First-principles data

* C₂Br₃N in Cmc2₁, 3 GPa: rVV10 atomic volume 19.7 Å^3/atom
* BiCd₂AcO₆ in R3, biaxially strained by -3.6% in the (0001) plane: r2SCAN atomic volume 14.9 Å^3/atom
* ZnPd₂Fe in I4/mmm, ++−− spin pattern: PBEsol magnetic moment per atom 0.00 Bohr magnetons per atom
* AlSc₃O₆ in R3, 9 GPa: r2SCAN atomic volume 10.4 Å^3/atom
* Zn₃Mg₄O₇ in R-3m: PBEsol hole effective mass (harmonic mean over directions) 1.191 m₀
* ordered Rb₂Al₂.₅In₀.₅ in Imm2, biaxially strained by +2% in the (001) plane: HSE06 theoretical band gap 0.39 eV
* ordered K₂Na₀.₂₅Li₀.₇₅As in Imm2: r2SCAN hole effective mass (harmonic mean over directions) 0.875 m₀
* Si₃Sb₄ in P-43m: r2SCAN Poisson's ratio νH in the Hill approximation 0.259, polycrystalline P-wave velocity 4.160 km s⁻¹, aggregate shear-wave velocity VS 2.372 km s⁻¹, ΘD (elastic) 258.0 K
* Rb2ReF6 in P-3m1: PBEsol C44 11.95 GPa, maximum local spin moment 2.325 μB, Poisson's ratio νH in the Hill approximation 0.289, polycrystalline P-wave velocity 2.877 km s⁻¹, aggregate shear-wave velocity VS 1.567 km s⁻¹, ΘD (elastic) 204.6 K
* SiCl3 in R-3, -1.6% biaxial strain in the (0001) plane: HSE06+D3 theoretical band gap 6.39 eV
* Pb2HgSnTe4 in R3m: PBEsol ΔHf -0.25 eV per atom
* Sc5Co in C2/m, -1% biaxial strain in the (001) plane: PET-OMat-S (machine-learned potential) E_strain 1.567 meV/atom, average in-plane stress (tensile positive) -1.179 GPa